First-principles data

| Compound | Case | Method | Remark | Energy of the molecule beside the bond before it reacts (relative to the free gas and the empty glass) [eV] |
|---|---|---|---|---|
| hydrogenated amorphous silicon nitride (SiN:H) with 20% H (modelled as Si44N62H26) | reaction Si-H + CH3OH → Si-OCH3 + H2 of one molecule with one Si-H bond, at one 1.48 Å bond picked as typical, with the attacked Si bonded to 1 H and 3 N, and the leaving H to 1 Si | r²SCAN+rVV10 | not checked against measurements; the glass is a bond-switching model | 0.00 |
| a-SiCN:H (39 at.% H, Si36N22C28H54) | reaction Si-N + CH3OH → Si-OCH3 + H-N of one molecule with one Si-N bond, at one 1.77 Å bond picked for a low transition state, with the attacked Si bonded to 2 N and 2 C, and the leaving N to 1 H and 2 Si at angles of 116° and 118° to the bond | r²SCAN+rVV10 | not checked against measurements; the glass is a bond-switching model | -0.58 |
| borophosphosilicate glass with a 3:2:14 molar ratio of boron to phosphorus to silicon (model composition Si28B6P4O75) | reaction B-O + H2 → B-H + H-O of one molecule with one B-O bond, at one 1.37 Å bond picked as typical, with the attacked B bonded to 3 O, and the leaving O to 1 B and 1 Si at an angle of 138° to the bond | r²SCAN on r²SCAN+rVV10 geometries | not checked against measurements; the glass is a bond-switching model | -0.01 |
| Si27C18O45H54 supercell representing low-k OSG (SiCOH) with 2 terminal methyls per 3 Si | reaction Si-CH3 + CH3OH → Si-OCH3 + CH4 of one molecule with one Si-CH3 bond, at one 1.83 Å bond picked as typical, with the attacked Si bonded to 3 O and 1 C, and the leaving C to 3 H and 1 Si at angles of 109°, 111° and 112° to the bond | r²SCAN on r²SCAN+rVV10 geometries | not checked against measurements; the glass is a bond-switching model | -0.14 |
| hydrogenated amorphous silicon-carbon alloy (a-SiC:H) with 42 at.% H (model composition Si40C44H60) | reaction Si-C + NH3 → Si-NH2 + H-C of one molecule with one Si-C bond, at one 1.91 Å bond picked for a low transition state and for a low product, with the attacked Si bonded to 1 H and 3 C, and the leaving C to 1 H and 3 Si at angles of 101°, 103° and 131° to the bond | r²SCAN+rVV10 | not checked against measurements; the glass is a bond-switching model | 0.02 |
| amorphous Si28B24N54C8H10 cell representing SiBCN with 8 at.% H | reaction Si-N + NH3 → Si-NH2 + H-N of one molecule with one Si-N bond, at one 1.75 Å bond picked as typical, with the attacked Si bonded to 4 N, and the leaving N to 3 Si at angles of 99° and 125° to the bond | PBE0-D3(BJ) on r²SCAN+rVV10 geometries | not checked against measurements; the glass is a bond-switching model; this glass's gap and easiest reactions may be those of defects | -0.62 |
| Si-rich a-SiN:H with 13 at.% H (Si52N56H16 model) | reaction Si-Si + H2O → Si-OH + H-Si of one molecule with one Si-Si bond, at one 2.6 Å bond picked for a low transition state, with the attacked Si bonded to 2 N and 2 Si, and the leaving Si to 1 N and 3 Si at angles of 109°, 112° and 126° to the bond | PBE0-D3(BJ) on r²SCAN+rVV10 geometries | not checked against measurements; the glass is a bond-switching model | -0.70 |
| organosilicate glass (SiCOH) with CH2 as a quarter of its bridges (modelled as Si32C16O48H32) | reaction Si-O + HCl → Si-Cl + H-O of one molecule with one Si-O bond, at one 1.62 Å bond picked as typical, with the attacked Si bonded to 4 O, and the leaving O to 2 Si at an angle of 144° to the bond | PBE0-D3(BJ) on r²SCAN+rVV10 geometries | not checked against measurements; the glass is a bond-switching model | -0.33 |
| borosilicate glass with four B to 15 Si (modelled as Si30B8O72) | reaction B-O + HF → B-F + H-O of one molecule with one B-O bond, at one 1.36 Å bond picked as typical, with the attacked B bonded to 3 O, and the leaving O to 1 B and 1 Si at an angle of 145° to the bond | r²SCAN on r²SCAN+rVV10 geometries | not checked against measurements; the glass is a bond-switching model | -0.35 |
| amorphous carbon-doped silicon oxide (SiCOH) with a methyl/Si molar ratio of one third (represented by Si30C10O55H30) | reaction Si-CH3 + NH3 → Si-NH2 + CH4 of one molecule with one Si-CH3 bond, at one 1.83 Å bond picked as typical, with the attacked Si bonded to 3 O and 1 C, and the leaving C to 3 H and 1 Si at angles of 108°, 112° and 113° to the bond | rev-vdW-DF2 on r²SCAN+rVV10 geometries | not checked against measurements; the glass is a bond-switching model | -0.19 |
| amorphous SiO2 (OH/Si = 1/6, modeled as Si36O75H6) | reaction Si-O + NH3 → Si-NH2 + H-O of one molecule with one Si-O bond, at one 1.62 Å bond picked as typical, with the attacked Si bonded to 4 O, and the leaving O to 2 Si at an angle of 137° to the bond | r²SCAN+rVV10 | not checked against measurements; the glass is a bond-switching model | -0.21 |
| SiO2 (amorphous, ordinary density, from bond switching) | reaction Si-O + NH3 → Si-NH2 + H-O of one molecule with one Si-O bond, at one 1.63 Å bond picked for a low transition state, with the attacked Si bonded to 4 O, and the leaving O to 2 Si at an angle of 133° to the bond | rev-vdW-DF2 on r²SCAN+rVV10 geometries | not checked against measurements; the glass is a bond-switching model; other bonds change too | -0.55 |
| glassy SrTiO3 | reaction Ti-O + H2O → Ti-OH + H-O of one molecule with one Ti-O bond, at one 1.96 Å bond picked for a low product, with the attacked Ti bonded to 5 O, and the leaving O to 2 Ti and 1 Sr at angles of 103° and 121° to the bond | rev-vdW-DF2 on r²SCAN+rVV10 geometries | not checked against measurements; a learned potential made the glass; other bonds change too; the search is unsure in glasses with a metal | 0.15 |
| hydrogenated amorphous silicon carbonitride (SiCN:H) with 21% H (modelled as Si46N32C26H28) | reaction Si-C + H2O → Si-OH + H-C of one molecule with one Si-C bond, at one 1.92 Å bond picked for a low transition state, with the attacked Si bonded to 1 H, 1 N and 2 C, and the leaving C to 1 H and 3 Si at angles of 97°, 112° and 133° to the bond | rev-vdW-DF2 on r²SCAN+rVV10 geometries | not checked against measurements; the glass is a bond-switching model; this glass's gap and easiest reactions may be those of defects | -0.49 |
| amorphous Si40O40N18C10H14 cell representing SiOCN with 11 at.% H | reaction Si-O + NH3 → Si-NH2 + H-O of one molecule with one Si-O bond, at one 1.63 Å bond picked as typical, with the attacked Si bonded to 1 O, 2 N and 1 C, and the leaving O to 2 Si at an angle of 114° to the bond | r²SCAN on r²SCAN+rVV10 geometries | not checked against measurements; the glass is a bond-switching model | -0.51 |
| phosphosilicate glass (P/Si molar ratio 0.125, simulated as Si32P4O74) | reaction P=O + NH3 → P(NH2)-OH of one molecule with one P=O bond, at one 1.46 Å bond picked as typical, with the attacked P bonded to O at 1.46, O at 1.55, O at 1.57 and O at 1.58 Å, and the double bond's O to 1 P | PBE0-D3(BJ) on r²SCAN+rVV10 geometries | not checked against measurements; the glass is a bond-switching model; other bonds change too | -0.10 |
| H-free a-SiO_xC_y with 9 at.% C (cell composition Si42C10O64) | reaction Si-C + H2 → Si-H + H-C of one molecule with one Si-C bond, at one 1.92 Å bond picked as typical, with the attacked Si bonded to 2 O and 2 C, and the leaving C to 4 Si at angles of 100°, 110° and 113° to the bond | rev-vdW-DF2 on r²SCAN+rVV10 geometries | not checked against measurements; the glass is a bond-switching model | 1.51 |
| glassy LaAlO3 | reaction La-O + NH3 → La-NH2 + H-O of one molecule with one La-O bond, at one 2.79 Å bond picked for a low transition state, with the attacked La bonded to 6 O, and the leaving O to 4 La at angles of 87°, 127° and 130° to the bond | PBE0-D3(BJ) on r²SCAN+rVV10 geometries | not checked against measurements; a learned potential made the glass; other bonds change too; the search is unsure in glasses with a metal | -1.00 |